First-principles data

W (Im3̄m), substitutional vanadium impurity
functional: PBEsol
remark: this method missed its lab check
one third of the trace of the isotropic elastic dipole tensor, Tr(P)/3 (positive if the defect expands the lattice): -5.3 eV